Calculated properties

## gaseous RhCp(vtms)⁻, doublet, rearranged, anion of: (cyclopentadienyl)(vinyltrimethylsilane)rhodium
ωB97X-D3(BJ) results
shortest Rh–C distance: 2.068 Å